DFT results

HfO$_{4}$Ti (I-4m2), F$_{\mathrm{O}}$ (next to 1 Hf and 2 Ti), 1 in 20; DFT-PBE; calculated widest gap near the Fermi level 2.738 eV; calculated gap between filled and empty levels 0.000 eV [experiment: HfO4Ti (orthorhombic, Pbcn): optical gap = 3.42 eV (nanostructure, nanocrystalline sputtered film, allowed indirect transition, optical transmission)]
AlGa$_{2}$P$_{3}$ (P-1), V$_{\mathrm{P}}^{×}$ (next to 3 Ga and 1 P), 24-atom cell, from the pure elements; MACE-MPA-0+D3(BJ) (machine-learned potential); formation energy 2.19 eV
HfZrO4 (I41/a), (110) surface, 7.2 Å film; DFT-PBE; surface energy 0.91 J/m²
As$_{2}$In$_{3}$P (P3m1), (11-20) slab, 4.3 Å film; DFT-PBEsol; mean distance to the nearest neighbour 2.539 Å; distance between the film's outermost nuclei 2.784 Å; shortest distance between two atoms 2.484 Å
PdPtSi$_{2}$ (P2$_{1}$/m), Ge$_{\mathrm{Si}}$ (site 1 of 2), under -3% of biaxial strain in the (010) plane (on the ordered crystal's own axes), 12.5% Ge; DFT-PBE; density of states within about 0.4 eV of the Fermi level 0.236 states/eV per atom
SnGeO4 (P-421m), (100) surface, 4.6 Å film; DFT-r2SCAN; ionization potential 8.84 eV
Hf$_{2}$CH (R-3m); DFT-PBEsol; density of states within about 0.2 eV of the Fermi level 0.484 states/eV per atom; mean Fermi velocity 4.396 10⁵ m/s
CNNbZr (R3m), (11-20) slab, 8.0 Å film; DFT-PBEsol (remark: doubtful); density of states within about 0.2 eV of the Fermi level 0.404 states/eV per atom